Simulation summary

formula; space group; method; result
Ga2I3; P2_1/c; r²SCAN+rVV10; "electrons per atom (filled shells, Ga 4s) 1.6; band centre from the valence band top (filled shells, Ga 4s) -4.37 eV; electrons per atom (filled shells, Ga 4p) 1.4; electrons per atom (filled shells, I 5p) 5.1; band centre from the valence band top (filled shells, I 5p) -2.00 eV"
C3H5N5O; P2_1/c; r²SCAN+rVV10; "hole mass (along b) 1.5 m_e; hole mass (at 27° from the normal to the bc plane) 2.7 m_e; hole mass (at 8° from [10−1]) 4.2 m_e"
K2Ca2OsO6; C2/m; r²SCAN; "electron mass (along b) 19 m_e; electron mass (at 2° from a) 22 m_e"
β-trilithium nitride; -; r²SCAN; "electron density of states mass 0.59 m_e; effective density of conduction states at 300 K 1.1e+19 per cm³; distance to the next conduction band 4.50 eV; hole mass 2.0 m_e; hole density of states mass 3.5 m_e; effective density of valence states at 300 K 1.7e+20 per cm³"